Crystal & Symmetry & Case & Theory & Remark & Electron affinity [eV] \\
\hline
Ga3AlN2As2 & Cm & (010) surface, 7.1 Å film & PBEsol & - & 4.22 \\
TeSe$_2$ & C2 & 2D slab, 1 layer thick & SCAN+rVV10 & doubtful: it relaxed to a cell whose proportions differ from the given one's by over 8% & 3.83 \\
BaCa2Br6 & P-31m & (11-20) surface, 11.0 Å film & HSEsol & - & 2.37 \\
NiAs-type MgTe & P63/mmc & (11-20) surface, 12.5 Å film & revTPSS & - & 3.94 \\